{"formula": "Cs2S", "sg": "Pnma", "xc": "r2SCAN+rVV10", "vibrational free energy F_vib at T = 50 K [meV/atom]": 13, "vibrational free energy F_vib at T = 100 K [meV/atom]": 3, "vibrational free energy F_vib at T = 200 K [meV/atom]": -34, "vibrational free energy F_vib at T = 298 K [meV/atom]": -82, "vibrational free energy F_vib at T = 600 K [meV/atom]": -274, "vibrational free energy F_vib at T = 1000 K [meV/atom]": -589}
{"formula": "B2BaS4", "sg": "Cc, no. 9", "xc": "DFT-r2SCAN", "average second-order on-site IFC of Ba atoms [N/m]": 53, "average second-order on-site IFC of B atoms [N/m]": 287, "average second-order on-site IFC of S atoms [N/m]": 199}
{"formula": "K2S", "sg": "Fm-3m, no. 225", "xc": "r2SCAN+rVV10", "vibrational free energy F_vib at T = 50 K [meV/atom]": 24, "vibrational free energy F_vib at T = 100 K [meV/atom]": 18, "vibrational free energy F_vib at T = 200 K [meV/atom]": -5, "vibrational free energy F_vib at T = 298 K [meV/atom]": -40, "vibrational free energy F_vib at T = 600 K [meV/atom]": -191, "vibrational free energy F_vib at T = 1000 K [meV/atom]": -451}
{"formula": "TmNiBi", "sg": "F-43m", "case": "at 300 K", "xc": "DFT-r2SCAN", "κL [W/(m·K)]": 13, "lattice thermal conductivity κl in the absence of isotopic disorder [W/(m·K)]": 13, "κph with boundary scattering for 100 nm grains [W/(m·K)]": 7.7, "lattice heat diffusivity [mm²/s]": 6.8, "isochoric heat capacity per unit volume [MJ/(m³ K)]": 1.86, "heat-capacity-weighted mean anharmonic linewidth relative to frequency (%)": 0.74}
{"formula": "Ba2TeF2", "sg": "I4/mmm", "case": "holes", "xc": "r2SCAN+SOC", "S at carrier concentration 1e+18 cm⁻³ and T = 300 K [uV/K]": 548, "S at carrier concentration 1e+19 cm⁻³ and T = 300 K [uV/K]": 350, "S at carrier concentration 1e+20 cm⁻³ and T = 300 K [uV/K]": 160, "S at carrier concentration 1e+21 cm⁻³ and T = 300 K [uV/K]": 99}
{"formula": "TeZn", "sg": "P6422, no. 181", "xc": "r2SCAN+rVV10", "energy above hull (E_hull) [meV/atom]": 141, "cohesive energy per atom [eV per atom]": 2.49, "theoretical density [g cm⁻³]": 6.29, "heat of formation with spin-orbit effects included [eV per atom]": -0.385, "experiment": "TeZn (ZnS type, F-43m): cohesive energy 109 kcal/mol (atomization enthalpy at 298 K, thermochemical cycle); TeZn (zincblende (B3), F-43m): formation enthalpy -0.624 eV/atom (298 K); TeZn (zincblende, F-43m): density 5.72 g/cm³ (300 K)"}
{"formula": "AgScSe3Sr", "sg": "P21/m, no. 11", "xc": "DFT-r2SCAN", "square root of the per-axis mean-square displacement (MSD) of Ag at 298 K [angstrom]": 0.139, "square root of the per-axis mean-square displacement (MSD) of Sr at 298 K [angstrom]": 0.113, "square root of the per-axis mean-square displacement (MSD) of Sc at 298 K [angstrom]": 0.097, "square root of the per-axis mean-square displacement (MSD) of Se at 298 K [angstrom]": 0.100}
{"formula": "Y2Ti4O11", "sg": "C2/c", "xc": "DFT-r2SCAN", "percent change in lattice parameter a per 1% change in volume": 0.66, "per cent change in b-axis length for a unit-cell volume change of 1 per cent": 0.09, "per cent change in c-axis length for a unit-cell volume change of 1 per cent": 0.36}
{"formula": "CFKO3Zn", "sg": "P-6c2, no. 188", "xc": "DFT-HSE06", "high-frequency relative permittivity": 2.39, "index of refraction (n)": 1.55, "double refraction": 0.122, "below-bandgap Fresnel reflectance": 0.046, "electronic polarizability αe [Å³ per formula unit]": 6.87}
{"formula": "pyrochlore Ge2O7Y2", "sg": "Fd-3m, no. 227", "case": "holes in the valence band", "xc": "HSE06+SOC", "S at carrier concentration 1e+18 cm⁻³ and T = 600 K [uV/K]": 829, "S at carrier concentration 1e+19 cm⁻³ and T = 600 K [uV/K]": 630, "S at carrier concentration 1e+20 cm⁻³ and T = 600 K [uV/K]": 432, "S at carrier concentration 1e+21 cm⁻³ and T = 600 K [uV/K]": 234}
{"formula": "scheelite-type O4VY", "case": "for T = 600 K", "xc": "DFT-r2SCAN", "upper cut-off frequency enclosing 50% of the integrated spectral thermal conductivity κ(ω) [1/cm]": 93, "upper cut-off frequency enclosing 90% of the integrated spectral thermal conductivity κ(ω) [1/cm]": 293}
{"formula": "α-O5TiY2", "xc": "DFT-r2SCAN", "pressure coefficient of the highest-frequency mode [cm-1/GPa]": 4.1, "mode Grüneisen parameter γ of the highest optical phonon": 0.70, "minimum phonon Gruneisen parameter with a low-frequency cutoff of 50 cm-1": -1.2, "bulk modulus of elasticity [GPa]": 147}
{"formula": "Ag2MgSnTe4", "sg": "I-4, no. 82", "case": "holes in the valence band", "xc": "r2SCAN+SOC", "remark": "The undoped crystal's own electrons and holes change the coefficient by 10 μV/K or more up to 10¹⁸ per cm³ at 600 K and up to 10¹⁹ at 900 K, and the second set's often at heavier doping and lower temperature too. Those values, of which some even have their sign reversed, hang on the gap, and on giving electrons and holes the same relaxation time. r2SCAN usually makes a gap too narrow. HSE06 gives these bands a gap of 0.89 eV", "S at carrier concentration 1e+18 cm⁻³ and T = 600 K [uV/K]": 494, "S at carrier concentration 1e+19 cm⁻³ and T = 600 K [uV/K]": 371, "S at carrier concentration 1e+20 cm⁻³ and T = 600 K [uV/K]": 193, "S at carrier concentration 1e+21 cm⁻³ and T = 600 K [uV/K]": 74}
{"formula": "ThFe4P12", "sg": "Im-3", "case": "at 300 K", "xc": "DFT-r2SCAN", "frequency at 50% cumulative lattice thermal conductivity for 100 nm grains [1/cm]": 192, "frequency at 90% cumulative lattice thermal conductivity for 100 nm grains [1/cm]": 285}
{"formula": "LaSe3Y", "sg": "Pnma, no. 62", "case": "for T = 300 K", "xc": "r2SCAN+rVV10", "intragrain lattice thermal conductivity along a for a grain size of 100 nm [W/(m·K)]": 1.6, "single-grain lattice thermal conductivity κl (b axis, 100 nm grain) [W/(m·K)]": 2.6, "intragranular κ_lat along the c axis (grain size 100 nm) [W/(m·K)]": 1.2}
{"formula": "LaAlIrO6", "sg": "P-31c", "xc": "r2SCAN and HSE06", "highest polar longitudinal optical phonon frequency [1/cm]": 752}
{"formula": "MgZnSe2", "sg": "P-4m2", "xc": "r2SCAN+rVV10", "mass-specific heat capacity at room temperature [J g⁻¹ K⁻¹]": 0.377}
{"formula": "Ba2MnS6Ti", "sg": "R-3m, no. 166", "xc": "DFT-r2SCAN", "remark": "has imaginary modes; without LO-TO splitting", "maximum zone-center phonon frequency (no LO-TO splitting) [1/cm]": 378}
{"formula": "SZn", "sg": "P3m1, no. 156", "case": "holes in the valence band", "xc": "HSE06+SOC", "S at carrier concentration 1e+21 cm⁻³ and T = 300 K [uV/K]": 62}
{"formula": "AlCuHg2Te4", "sg": "Pmn21, no. 31", "xc": "HSE06+SOC", "intrinsic conductivity per unit relaxation time (σ/τ) at T = 600 K [×10¹⁸ per Ω m s]": 0.00099, "intrinsic conductivity per unit relaxation time (σ/τ) at T = 900 K [×10¹⁸ per Ω m s]": 0.025}
{"formula": "Sr2PtTiO6", "sg": "I4/m", "xc": "DFT-r2SCAN", "nearest-neighbour bond length d(Ti–O) [angstrom]": 1.94, "nearest-neighbour bond length d(Pt–O) [angstrom]": 2.00, "nearest-neighbour bond length d(Sr–O) [angstrom]": 2.60}
{"formula": "PbFCl-type BrCaH", "xc": "r2SCAN+rVV10 and r2SCAN", "electron Fröhlich parameter αe": 2.38, "stabilisation energy of the electron polaron [meV]": 113, "e⁻ polaron eff. mass [m_0]": 1.2, "dimensionless Fröhlich hole–phonon coupling constant": 2.77, "h⁺ polaron binding energy [meV]": 136, "polaron-renormalized hole effective mass [m_0]": 2.0}
{"formula": "Br5Sn2Tl", "sg": "I4/mcm, no. 140", "case": "holes in the valence band", "xc": "HSE06+SOC", "S at carrier concentration 1e+18 cm⁻³ and T = 600 K [uV/K]": 733, "S at carrier concentration 1e+19 cm⁻³ and T = 600 K [uV/K]": 534, "S at carrier concentration 1e+20 cm⁻³ and T = 600 K [uV/K]": 336, "S at carrier concentration 1e+21 cm⁻³ and T = 600 K [uV/K]": 144}
{"formula": "AlSiS", "sg": "R-3m", "xc": "r2SCAN+rVV10 and r2SCAN", "wavenumber of the most intense Raman band [1/cm]": 158, "Raman peak area percent (strongest line)": 73, "scattering efficiency of the strongest Raman line [×10⁻⁹ per cm per sr]": 2400, "total Raman scattering efficiency [×10⁻⁹ per cm per sr]": 3200, "average electronic contribution to the dielectric constant": 6.59}
{"formula": "Ge4Rh", "sg": "P3121, no. 152", "xc": "DFT-r2SCAN", "TCR at room temperature [% per K]": 0.36, "electrical resistivity at 77 K [μΩ cm]": 20, "8 nm wire resistivity at room temperature along the best of three axes [μΩ cm]": 92, "300 K current-weighted mean free path of conduction electrons [nm]": 3.2, "transport relaxation time τtr (Drude model, 300 K) [fs]": 7.3, "carrier thermal conductivity at room temperature according to the Wiedemann–Franz law [W/(m·K)]": 6.1}
{"formula": "CaPtP", "sg": "Pmc21", "xc": "r2SCAN+SOC", "remark": "The undoped crystal's own electrons and holes change the coefficient by 10 μV/K or more up to 10²⁰ per cm³ at 300 K, up to 10²⁰ at 600 K and up to 10²¹ at 900 K, and the second set's often at heavier doping and lower temperature too. Those values, of which some even have their sign reversed, hang on the overlap, and on giving electrons and holes the same relaxation time. r2SCAN can close a real gap. HSE06 gives these bands no gap", "intrinsic carrier concentration ni at room temperature [cm^-3]": 1.1e+20, "intrinsic carrier concentration ni at T = 600 K [cm^-3]": 1.6e+20, "intrinsic carrier concentration ni at T = 900 K [cm^-3]": 2.3e+20}
{"formula": "Al7Mg6", "sg": "R-3m, no. 166", "xc": "DFT-r2SCAN", "Tc with μ* = 0.10 [K]": 0.75, "Tc with μ* = 0.16 [K]": 0.00}
{"formula": "Al2S2Se", "sg": "C2/m, no. 12", "xc": "r2SCAN+rVV10", "average vibrational frequency of the aluminum atoms [1/cm]": 298, "average vibrational frequency of the selenium atoms [1/cm]": 147, "average vibrational frequency of the sulfur atoms [1/cm]": 261}
{"formula": "InAlSe2", "sg": "I4/mcm", "xc": "r2SCAN+SOC", "remark": "The undoped crystal's own electrons and holes change the coefficient by 10 μV/K or more up to 10²¹ per cm³ at 300 K, up to 10²¹ at 600 K and up to 10²¹ at 900 K, and the second set's often at heavier doping and lower temperature too. Those values, of which some even have their sign reversed, hang on the overlap, and on giving electrons and holes the same relaxation time. r2SCAN can close a real gap. HSE06 gives these bands no gap", "intrinsic a-axis thermopower at room temperature [uV/K]": 30, "intrinsic a-axis thermopower at 600 K [uV/K]": 54, "intrinsic a-axis thermopower at 900 K [uV/K]": 69, "Seebeck tensor component Scc at room temperature without doping [uV/K]": -13, "Seebeck tensor component Scc at 600 K without doping [uV/K]": -22, "Seebeck tensor component Scc at 900 K without doping [uV/K]": -26}
{"formula": "AgInMgSe3", "sg": "Cm, no. 8", "case": "for T = 300 K", "xc": "r2SCAN+rVV10", "median MFP of heat-carrying phonons [nm]": 12, "thermal-conductivity-weighted median phonon group velocity [km s⁻¹]": 1.6, "median phonon lifetime (heat-carrying modes) [ps]": 8.4}
{"formula": "ordered CdTe0.5S0.5", "sg": "P-4m2, no. 115", "xc": "r2SCAN+rVV10", "cell volume per atom [Å3/atom]": 29.5}
{"formula": "Sb2Se4V", "sg": "C2/m, no. 12", "case": "for T = 300 K", "xc": "r2SCAN+rVV10", "intragrain lattice thermal conductivity along a for a grain size of 100 nm [W/(m·K)]": 1.1, "single-grain lattice thermal conductivity κl (b axis, 100 nm grain) [W/(m·K)]": 3.2, "intragranular κ_lat along the c axis (grain size 100 nm) [W/(m·K)]": 0.48}